First-principles data

| Crystal | System | Method | Result |
|---|---|---|---|
| gaseous RuH(SiCl3)(PhEt) | PhEt: ethylbenzene | ωB97X-D3(BJ) | electric dipole magnitude 5.35 D |
| gaseous SiHCl(OH)2 | - | ωB97X-D3(BJ) | electric dipole magnitude 1.44 D |
| gaseous Mn(PH2)Cp | - | ωB97X-D3(BJ) | electric dipole magnitude 2.69 D |
| gaseous RhH(SiCl3)(C2H4)Cp | - | ωB97X-D3(BJ) | electric dipole magnitude 5.40 D |
| gaseous Cu(thd)2 | name: bis(2,2,6,6-tetramethyl-3,5-heptanedionato)copper | ωB97M-V without VV10//ωB97X-D3(BJ) | permanent dipole moment (PDM) 0.00 D |
| gaseous BCl(OCH3)2 | - | ωB97X-D3(BJ) | electric dipole magnitude 2.46 D |
| gaseous W(OOH)Cl4 | - | ωB97X-D3(BJ) | electric dipole magnitude 2.05 D |
| gaseous Pt(NH2NH)(CH3)2Cp | - | ωB97X-D3(BJ) | electric dipole magnitude 2.71 D |
| gaseous Cr(CO)4(NMe3) | name: tetracarbonyl(trimethylamine)chromium | ωB97M-V without VV10//ωB97X-D3(BJ) | permanent dipole moment (PDM) 7.29 D |
| gaseous ReClF5 | - | ωB97X-D3(BJ) | electric dipole magnitude 1.09 D |